1. amorphous SiO2 surface with an OH density of 4.1 nm⁻², reaction O-[C3H9Si]* + Hf(MeCp)2Me2 → O-Hf(MeCp)2Me* + [C3H9Si]Me (Hf(MeCp)2Me2 = dimethylbis(methylcyclopentadienyl)hafnium) at a full inhibitor layer of (dimethylamino)trimethylsilane (bound by SiMe3(NMe2) + H* → SiC3H9* + C2H7N; 2.8 per nm²), less one molecule per cell,, 1.45 nm² surface unit cell, gas-phase pressure of 10 Pa: transition-state theory on rev-vdW-DF2//r2SCAN+rVV10 (remark: not checked against measurements; a higher saddle may lie on the way; from a constrained structure, not a true saddle; one patch of a glass that a learned potential made; the slab has a lower form; with estimated vibrations) log10 of the net turnover frequency in s⁻¹ at 150 °C, neglecting competing reactions -35.3, log10 of the net turnover frequency in s⁻¹ at 250 °C, neglecting competing reactions -29.0, log10 of the net turnover frequency in s⁻¹ at 350 °C, neglecting competing reactions -24.7
2. a-Si3N4 surface bearing 4.3 NH2 groups and 4.3 NH groups per nm², reaction N-H* + Hf(NMe2)4 → N-Hf(NMe2)3* + HNMe2 (Hf(NMe2)4 = tetrakis(dimethylamido)hafnium) at a full inhibitor layer of pivalic acid (bound by tBuCOOH + NH2* → C5H9O2* + NH3; 3.4 per nm²), 1.16 nm² surface unit cell, gas-phase pressure of 10 Pa: transition-state theory on r2SCAN+rVV10 (remark: not checked against measurements; from a constrained structure, not a true saddle; its edge-sharing tetrahedra may be unusually reactive; one patch of a glass that a learned potential made; the final products' energy is unknown; the slab has a lower form; with estimated vibrations) log10 of the net turnover frequency in s⁻¹ at 150 °C, neglecting competing reactions -108.4, log10 of the net turnover frequency in s⁻¹ at 250 °C, neglecting competing reactions -89.0, log10 of the net turnover frequency in s⁻¹ at 350 °C, neglecting competing reactions -75.7
3. amorphous Al2O3 surface with an OH density of 7.2 nm⁻², reaction O-[C4H12NSi]* + MoCp2H2 → O-MoH(C5H5)2* + [C4H12NSi]H (MoCp2H2 = bis(cyclopentadienyl)dihydridomolybdenum) at a full inhibitor layer of bis(dimethylamino)dimethylsilane (bound by SiMe2(NMe2)2 + H* → SiC4H12N* + C2H7N; 1.8 per nm²), less one molecule per cell,, 1.11 nm² surface unit cell, gas-phase pressure of 10 Pa: transition-state theory on HSE06-D3(BJ)//r2SCAN+rVV10 (remark: not checked against measurements; from a constrained structure, not a true saddle; one patch of a glass that a learned potential made; the slab has a lower form; with estimated vibrations) log10 of the net turnover frequency in s⁻¹ at 150 °C, neglecting competing reactions -28.5, log10 of the net turnover frequency in s⁻¹ at 250 °C, neglecting competing reactions -22.7, log10 of the net turnover frequency in s⁻¹ at 350 °C, neglecting competing reactions -19.3
4. amorphous HfO2 surface with an OH density of 6.7 nm⁻², reaction OH* + CF3COOH → O2CCF3* + H2O, 1.19 nm² surface unit cell, gas-phase pressure of 10 Pa: transition-state theory on ωB97M-V//r2SCAN+rVV10 (remark: r2SCAN+rVV10 missed its lab check on sticking probabilities; an upper limit; no saddle was found; one patch of a glass that a learned potential made; with estimated vibrations) log10 of the net turnover frequency in s⁻¹ at 150 °C, neglecting competing reactions 4.4, log10 of the net turnover frequency in s⁻¹ at 250 °C, neglecting competing reactions 4.3, log10 of the net turnover frequency in s⁻¹ at 350 °C, neglecting competing reactions 4.3, log10 of the net turnover frequency in s⁻¹ at 450 °C, neglecting competing reactions 4.3
5. bare W(110), reaction Hf(NEtMe)4 → C12H31HfN4* + H* (by C-H scission; Hf(NEtMe)4 = tetrakis(ethylmethylamido)hafnium) at a full inhibitor layer of aniline (bound by aniline → C6H6N* + ½ H2; 2.0 per nm²), 1.48 nm² cell, gas at 10 Pa: transition-state theory on rev-vdW-DF2//r2SCAN+rVV10 (remark: not checked against measurements; an unconfirmed saddle; assumes that the H is carried off; with estimated vibrations) log10 of the net turnover frequency in s⁻¹ at 150 °C, neglecting competing reactions -0.3, log10 of the net turnover frequency in s⁻¹ at 250 °C, neglecting competing reactions -1.7, log10 of the net turnover frequency in s⁻¹ at 350 °C, neglecting competing reactions -2.5
6. clean ruthenium (0001) surface, reaction Hf(NMe2)4 → C8H23HfN4* + H* (by C-H scission; Hf(NMe2)4 = tetrakis(dimethylamido)hafnium) at a full inhibitor layer of HCOOH (bound by HCOOH → CHO2* + ½ H2; 7.6 per nm²), 1.57 nm² surface unit cell, gas-phase pressure of 10 Pa: transition-state theory on rev-vdW-DF2//r2SCAN+rVV10 (remark: not checked against measurements; assumes that the H is carried off; the inhibitors move aside, over an unknown barrier; with estimated vibrations) log10 of the net turnover frequency in s⁻¹ at 150 °C, neglecting competing reactions -9.7, log10 of the net turnover frequency in s⁻¹ at 250 °C, neglecting competing reactions -9.2, log10 of the net turnover frequency in s⁻¹ at 350 °C, neglecting competing reactions -8.7
7. clean copper (111) surface, reaction [C4H9S]* + Zr(NMe2)4 → NMe2* + [C4H9S]Zr(NMe2)3* (Zr(NMe2)4 = tetrakis(dimethylamido)zirconium) at a full inhibitor layer of butanethiol (bound by BuSH → C4H9S* + ½ H2; 6.1 per nm²), 1.48 nm² surface unit cell, gas-phase pressure of 10 Pa: transition-state theory on r2SCAN+rVV10 (remark: not checked against measurements; a higher saddle may lie on the way; a product has no bond to the surface, and might desorb; a surface atom is drawn up, over an unknown barrier; an inhibitor lifts off the surface, over an unknown barrier; from a constrained structure, not a true saddle; the product can fall back, so it assumes a further step that takes 1 s; with estimated vibrations) log10 of the net turnover frequency in s⁻¹ at 150 °C, neglecting competing reactions -46.7, log10 of the net turnover frequency in s⁻¹ at 250 °C, neglecting competing reactions -41.1, log10 of the net turnover frequency in s⁻¹ at 350 °C, neglecting competing reactions -37.3
8. hydroxylated m-ZrO2(-111) surface (4.5 bridging OH/nm²), reaction [C2H3O2]* + Ru(tmm)(CO)3 → [C2H3O2]Ru(tmm)(CO)2* + CO (Ru(tmm)(CO)3 = tricarbonyl(trimethylenemethane)ruthenium) at a full inhibitor layer of acetic acid (bound by AcOH + OH* → C2H3O2* + H2O; 4.5 per nm²), 1.33 nm² surface unit cell, gas-phase pressure of 10 Pa: transition-state theory on rev-vdW-DF2//r2SCAN+rVV10 (remark: not checked against measurements; with estimated vibrations) log10 of the net turnover frequency in s⁻¹ at 150 °C, neglecting competing reactions -19.8, log10 of the net turnover frequency in s⁻¹ at 250 °C, neglecting competing reactions -16.2, log10 of the net turnover frequency in s⁻¹ at 350 °C, neglecting competing reactions -13.7
9. bare TiN(100), reaction [C2H5O]* + Ru(tmm)(CO)3 → [C2H5O]Ru(tmm)(CO)2* + CO (Ru(tmm)(CO)3 = tricarbonyl(trimethylenemethane)ruthenium) at a full inhibitor layer of ethanol (bound by EtOH → C2H5O* + ½ H2; 6.7 per nm²), less one molecule per cell,, 1.78 nm² cell, gas at 10 Pa: transition-state theory on optB88-vdW//r2SCAN+rVV10 (remark: not checked against measurements; from a constrained structure, not a true saddle; the final products' energy is unknown; with estimated vibrations) log10 of the net turnover frequency in s⁻¹ at 150 °C, neglecting competing reactions -39.9, log10 of the net turnover frequency in s⁻¹ at 250 °C, neglecting competing reactions -32.7, log10 of the net turnover frequency in s⁻¹ at 350 °C, neglecting competing reactions -27.8
10. clean molybdenum (110) surface, reaction BuCCH → C6H9* + H* (by C-H scission; BuCCH = 1-hexyne), 1.12 nm² surface unit cell, gas-phase pressure of 10 Pa: transition-state theory on r2SCAN+rVV10 (remark: this method missed its lab check on sticking probabilities; assumes that the H is carried off) log10 of the net turnover frequency in s⁻¹ at 150 °C, neglecting competing reactions 1.6, log10 of the net turnover frequency in s⁻¹ at 250 °C, neglecting competing reactions 3.8, log10 of the net turnover frequency in s⁻¹ at 350 °C, neglecting competing reactions 4.3, log10 of the net turnover frequency in s⁻¹ at 450 °C, neglecting competing reactions 4.3